First-principles data

compound & space group & theory & result \\
\hline
Na3Y3ZrS8 & R-3m & r²SCAN & occupation n_4d per Y atom 1.7; occupation n_4d per Zr atom 2.5; occupation n_3p per S atom 4.9; S 3p-band center vs. VBM (occupied states) -1.63 eV \\
monoclinic La$_{2}$AuP$_{2}$O & C2/m & r²SCAN & theoretical density 7.22 g/cm³ \\